DFT results

compound; space group; system; method; remark; result
low-cristobalite SiO2 (101) facet terminated by single silanols at 4.9/nm²; -; "surface O atom (bonded to Si, and to Ta of the adsorbate; 0.3 Å below the adsorbate-free surface's top heavy atom) beside the adsorbed product of the step O-H* + TaCl5 → O-TaCl4* + HCl, areal coverage of 0.61 per square nanometer"; r²SCAN on r²SCAN+rVV10 geometries; the product may have lower forms; "O Bader charge (ground state) -1.36 e; QTAIM charge of O in the presence of the core hole, including the hole's charge -0.82 e"
OH-terminated anatase TiO2(001) (4.7 terminal OH nm⁻²); -; "surface O atom (bonded to H and Ti, and to Ti of the adsorbate; 0.4 Å above the adsorbate-free surface's top heavy atom) beside the adsorbed product of the step O-H* + TiCl4 → O-TiCl3* + HCl, areal coverage of 0.78 per square nanometer"; r²SCAN on r²SCAN+rVV10 geometries; "the real surface's full reconstruction is left out; the product may have lower forms"; "O Bader charge (ground state) -1.25 e; QTAIM charge of O in the presence of the core hole, including the hole's charge -0.79 e"
alpha-SnO; P4/nmm; vacancy of O, charge +2; DFT-r2SCAN; -; "average Bader charge of 3 O atoms 2.4 Å from the defect center -1.31 e; average Bader charge of 4 Sn atoms 2.4 Å from the defect center 1.26 e; net atomic charge from Bader analysis for one O atom 2.5 Å from the center of the defect -1.32 e; average Bader charge of 2 O atoms 3.8 Å from the defect center -1.31 e; average Bader charge of 2 O atoms 3.9 Å from the defect center -1.31 e; average Bader charge of 4 Sn atoms 4.3 Å from the defect center 1.33 e"
tetragonal rutile SnO2; -; Bi_{Sn} defect, charge -1, atom: O with 2 Sn at 2.00 to 2.01 Å and 1 Bi at 2.27 Å, 2.3 Å from the defect; DFT-r2SCAN; -; "net Bader charge on O in the ground state -1.28 e; defect-induced change in the Bader charge on oxygen 0.01 e"
amorphous Al2O3 between W(110) electrodes with 6.2 more O per nm²; -; "O atom (bonded to 3 W at 2.04 to 2.20 Å; 1.3 Å outside the electrode's outer plane) in a stack"; DFT-r2SCAN; "one small model of the interface; the stack has a lower, rebuilt form"; O Bader charge (ground state) -1.26 e
clean α-Al2O3(0001); -; "surface O atom (bonded to 3 Al, and to Ti of the adsorbate; 0.1 Å below the adsorbate-free surface's top heavy atom; one of 3 alike) beside intact adsorbed Ti(OiPr)4, areal coverage of 0.73 per square nanometer"; r²SCAN on r²SCAN+rVV10 geometries; -; "O Bader charge (ground state) -1.60 e; QTAIM charge of O in the presence of the core hole, including the hole's charge -0.94 e; CLS_max − CLS_min for O 1s over like atoms (initial state) 0.37 eV"
HfO2 (amorphous, 6.7 surface OH per nm²); -; "surface O atom (bonded to O and 2 Hf; 2.2 Å below the adsorbate-free surface's top heavy atom) beside reacted F2 (split into 2 × F (on Hf)), areal coverage of 0.84 per square nanometer"; r²SCAN on r²SCAN+rVV10 geometries; "one small patch, and a learned potential made the glass; other products may be lower"; O Bader charge (ground state) -0.69 e
monoclinic Ga2O3; -; Ge_{Ga} defect, charge state +1, at the Ga site coordinated by 4 O at 1.84–1.87 Å; DFT-r2SCAN; -; "average Bader charge of 4 O atoms 1.8 Å from the defect center -1.29 e; net atomic charge from Bader analysis for one Ga atom 3.0 Å from the center of the defect 1.92 e; net atomic charge from Bader analysis for one Ga atom 3.1 Å from the center of the defect 1.92 e; average Bader charge of 3 O atoms 3.3 Å from the defect center -1.30 e; average Bader charge of 3 Ga atoms 3.3 Å from the defect center 2.00 e; average Bader charge of 2 Ga atoms 3.4 Å from the defect center 2.00 e"